DFT results

formula & method & remark & valence offset (film less substrate) [eV] & conduction offset (film less substrate) [eV] \\
\hline
PrN (100) covered by Sb$_{2}$Te$_{2}$Se (0001) & r²SCAN+rVV10 with HSE06 band edges & 4f levels left out & -0.198 & -0.409 \\
Cs$_{2}$PbCl$_{6}$ (110) covered by MnTiO$_{3}$ (10-14) & r²SCAN+rVV10 with HSE06 band edges & - & 0.813 & 1.75 \\